Computed values

Crystal  Symmetry  Functional  HSE06 adsorption energy of CH3 [eV]
Ni2As(1 3 1)  Cmc21  the study of adsorption in HSE06 (starting from r²SCAN's structures)  0.29
Y3Mg2Pd3(0001)  P63/mcm  the study of adsorption in HSE06 (starting from r²SCAN's structures)  0.04